Calculated properties

Task: estimate the HSE06 result for a (112̄0) slab of AuAg₃In in R3m (film thickness 5.9 Å).
Answer: WF 4.2 eV